Computed values

| formula | symmetry | method | net magnetic moment μ [μB per atom] |
|---|---|---|---|
| Cs3AuSe | R3c, no. 161 | r²SCAN+rVV10 | 0.00 |
| KMn2S2 | I4/mmm, no. 139 | DFT (PBE) | 0.00 |